{"formula": "pristine TiN (100) facet", "case": "surface Ti atom (bonded to 5 N, and to Xe of the adsorbate; 0.1 Å below the adsorbate-free surface's top heavy atom) beside reacted XeF2 (split into Xe (on Ti) and 2 × F (on Ti)), 0.86 nm⁻² coverage", "xc": "RPBE ΔSCF on r2SCAN+rVV10 geometries", "remark": "its lab check passed, but had no case like this; other products may be lower", "ΔE_B(Ti 2p3/2) relative to the substrate line [eV]": 0.05}
{"formula": "clean (001) face of TiSi2 in the C54 structure", "case": "surface Ti atom (bonded to 8 Si, and to As of the adsorbate; level with the adsorbate-free surface's top heavy atom) beside intact adsorbed AsH3, 0.64 nm⁻² coverage", "xc": "r2SCAN ΔSCF on r2SCAN+rVV10 geometries", "remark": "its lab check passed, but had no case like this; the thin slab distorts; the surface is metastable, as it has a lower form; at best metastable, as a reacted form is lower", "ΔE_B(Ti 2p3/2) relative to the substrate line [eV]": 0.38, "Ti 2p3/2 initial-state shift vs. the substrate line [eV]": 0.68, "Ti 2p3/2 core-level shift from the substrate line (final-state part only) [eV]": -0.30}
{"formula": "hydroxylated anatase TiO2(001), with 4.7 terminal OH per nm²", "case": "Ti atom (in C4H12N2Ti; bonded to 2 N, and to 3 O of the surface) of the adsorbed product of the step O-H* + O-Ti(NMe2)3* → (O)2Ti(NMe2)2* + HNMe2 (earlier: Ti(NMe2)4 binds at O-H and loses NMe2 as HNMe2), coverage 0.78 per nm²", "xc": "HSE06 ΔSCF on r2SCAN+rVV10 geometries", "remark": "not checked against measurements; the real surface's full reconstruction is left out; the product may have lower forms; less sure for a transition metal in a compound", "core-level Ti 2p3/2 binding-energy shift (relative to Ti bonded to 4 N in gaseous Ti(NMe2)4) [eV]": 1.86}